r2SCAN meta-GGA predicts that tetragonal CrTiN (P4/nmm) has an elastic constant C11 of 424 GPa, an elastic constant C12 of 130 GPa, an elastic constant C13 of 63.7 GPa, an elastic constant C33 of 358 GPa, an elastic constant C44 of 145 GPa and an elastic constant C66 of 193 GPa.

r2SCAN meta-GGA predicts that trigonal SrZr(AsO₄)₂ (P3̄m1) has an elastic constant C11 of 158 GPa, an elastic constant C12 of 81.2 GPa, an elastic constant C13 of 31.1 GPa, an elastic constant C33 of 102 GPa, an elastic constant C44 of 39.4 GPa and an elastic constant C14 of 16.2 GPa.

r2SCAN meta-GGA predicts that monoclinic KScF₄ (C2/m) has an elastic constant C46 of -1.8 GPa.

r2SCAN+rVV10 gives orthorhombic BaY₂Te₄ (Pnma) an elastic constant C44 of 27.7 GPa, an elastic constant C55 of 18.0 GPa and an elastic constant C66 of 22.8 GPa.

r2SCAN meta-GGA predicts that tetragonal La₂Pt₄CuZn₃ (P4̄m2) has an elastic constant C11 of 154 GPa, an elastic constant C12 of 94.1 GPa, an elastic constant C13 of 114 GPa, an elastic constant C33 of 165 GPa, an elastic constant C44 of 29.6 GPa and an elastic constant C66 of 30.8 GPa.

r2SCAN+rVV10 predicts that monoclinic Th(C₂O₄)₂·4H₂O (C2/c) has an elastic constant C11 of 74.1 GPa, an elastic constant C12 of 21.1 GPa, an elastic constant C13 of 43.9 GPa, an elastic constant C22 of 35.1 GPa, an elastic constant C23 of 23.0 GPa and an elastic constant C33 of 66.8 GPa.

r2SCAN meta-GGA predicts that monoclinic Na₃SnSi₃O₉F (C2/m) has an elastic constant C11 of 127 GPa, an elastic constant C12 of 30.3 GPa, an elastic constant C13 of 52.8 GPa, an elastic constant C22 of 117 GPa, an elastic constant C23 of 46.1 GPa and an elastic constant C33 of 166 GPa.

r2SCAN+U+rVV10 gives triclinic Fe₇Sb₁₀O₁₈Br₈ (P1̄) an elastic constant C44 of 22.0 GPa, an elastic constant C55 of 23.8 GPa, an elastic constant C66 of 23.7 GPa, an elastic constant C14 of -11.1 GPa, an elastic constant C15 of -14.5 GPa and an elastic constant C16 of 5.5 GPa.

r2SCAN meta-GGA predicts that monoclinic AgPtF₆ (C2/c) has an elastic constant C46 of 7.8 GPa.

r2SCAN+rVV10 predicts that monoclinic C₁₇H₂₀O (Cc) has an elastic constant C44 of 5.1 GPa, an elastic constant C55 of 5.1 GPa, an elastic constant C66 of 9.7 GPa, an elastic constant C15 of 1.5 GPa, an elastic constant C25 of -1.4 GPa and an elastic constant C35 of -0.7 GPa.

r2SCAN+U gives tetragonal NiCo₂F₆ (P4₂/mnm) an elastic constant C11 of 132 GPa, an elastic constant C12 of 114 GPa, an elastic constant C13 of 94.4 GPa, an elastic constant C33 of 212 GPa, an elastic constant C44 of 40.7 GPa and an elastic constant C66 of 95.4 GPa.

r2SCAN+U gives Ba3Cr2O8 (C2) an elastic constant C44 of 35.4 GPa, an elastic constant C55 of 37.2 GPa, an elastic constant C66 of 32.7 GPa, an elastic constant C15 of 4.5 GPa, an elastic constant C25 of -6.9 GPa and an elastic constant C35 of 0.5 GPa.